[DFT-r2SCAN] Ca3AgAu2 (Cmmm): stiffness matrix element C44 = 21.7 GPa, stiffness matrix element C55 = 21.7 GPa, stiffness matrix element C66 = 15.1 GPa
[r2SCAN+rVV10] C23H32O6 (P1): stiffness matrix element C11 = 31.6 GPa, stiffness matrix element C12 = 10.7 GPa, stiffness matrix element C13 = 11.0 GPa, stiffness matrix element C22 = 29.6 GPa, stiffness matrix element C23 = 21.5 GPa, stiffness matrix element C33 = 23.2 GPa
[r2SCAN+rVV10] Sr2RhGa (R3m): stiffness matrix element C11 = 66.4 GPa, stiffness matrix element C12 = 40.4 GPa, stiffness matrix element C13 = 12.8 GPa, stiffness matrix element C33 = 33.4 GPa, stiffness matrix element C44 = 4.9 GPa, stiffness matrix element C14 = 1.9 GPa
[DFT-r2SCAN] SrBiO3 (R-3): stiffness matrix element C15 = 6.4 GPa
[r2SCAN+rVV10] La3Sb2Se (Immm): stiffness matrix element C11 = 107 GPa, stiffness matrix element C12 = 16.9 GPa, stiffness matrix element C13 = 62.6 GPa, stiffness matrix element C22 = 155 GPa, stiffness matrix element C23 = 16.1 GPa, stiffness matrix element C33 = 107 GPa
[DFT-r2SCAN] Mg3Pd2Ga4 (C2/m): stiffness matrix element C46 = 17.5 GPa
[DFT-r2SCAN] CrFe3Sb4 (P-3m1): stiffness matrix element C11 = 129 GPa, stiffness matrix element C12 = 60.6 GPa, stiffness matrix element C13 = 44.3 GPa, stiffness matrix element C33 = 136 GPa, stiffness matrix element C44 = 68.0 GPa, stiffness matrix element C14 = -1.8 GPa
[DFT-r2SCAN] V2Rh9Pt (P4/mmm): stiffness matrix element C11 = 420 GPa, stiffness matrix element C12 = 213 GPa, stiffness matrix element C13 = 198 GPa, stiffness matrix element C33 = 431 GPa, stiffness matrix element C44 = 181 GPa, stiffness matrix element C66 = 209 GPa
[DFT-r2SCAN] Sc5MgRu4 (P4/mmm): stiffness matrix element C11 = 224 GPa, stiffness matrix element C12 = 62.7 GPa, stiffness matrix element C13 = 60.5 GPa, stiffness matrix element C33 = 124 GPa, stiffness matrix element C44 = 41.4 GPa, stiffness matrix element C66 = 36.8 GPa
[r2SCAN+rVV10] La6As3PS2 (C2/m): stiffness matrix element C11 = 172 GPa, stiffness matrix element C12 = 28.4 GPa, stiffness matrix element C13 = 31.8 GPa, stiffness matrix element C22 = 136 GPa, stiffness matrix element C23 = 69.9 GPa, stiffness matrix element C33 = 130 GPa
[DFT-r2SCAN] Ti4CuAu (P4/mmm): stiffness matrix element C11 = 221 GPa, stiffness matrix element C12 = 72.1 GPa, stiffness matrix element C13 = 125 GPa, stiffness matrix element C33 = 179 GPa, stiffness matrix element C44 = 95.5 GPa, stiffness matrix element C66 = 43.0 GPa
[r2SCAN+rVV10] LaMgSb2 (P4/nmm): stiffness matrix element C11 = 96.1 GPa, stiffness matrix element C12 = 35.7 GPa, stiffness matrix element C13 = 35.8 GPa, stiffness matrix element C33 = 86.4 GPa, stiffness matrix element C44 = 32.6 GPa, stiffness matrix element C66 = 39.5 GPa
[DFT-r2SCAN] Sr2ZnO3 (C2/c): stiffness matrix element C44 = 60.4 GPa, stiffness matrix element C55 = 52.8 GPa, stiffness matrix element C66 = 39.6 GPa, stiffness matrix element C15 = -16.5 GPa, stiffness matrix element C25 = -4.5 GPa, stiffness matrix element C35 = 7.6 GPa
[r2SCAN+rVV10] C28H22Ag2Cl2O8 (P-1): stiffness matrix element C45 = 0.9 GPa, stiffness matrix element C46 = -2.3 GPa, stiffness matrix element C56 = 3.3 GPa
[DFT-r2SCAN] beta-MgMoO4: stiffness matrix element C44 = 16.1 GPa, stiffness matrix element C55 = 33.7 GPa, stiffness matrix element C66 = 51.3 GPa, stiffness matrix element C15 = -13.1 GPa, stiffness matrix element C25 = -6.3 GPa, stiffness matrix element C35 = -17.0 GPa
[DFT-r2SCAN] BaCaCuF7 (P2_1/c): stiffness matrix element C11 = 77.0 GPa, stiffness matrix element C12 = 50.7 GPa, stiffness matrix element C13 = 38.8 GPa, stiffness matrix element C22 = 91.6 GPa, stiffness matrix element C23 = 42.9 GPa, stiffness matrix element C33 = 107 GPa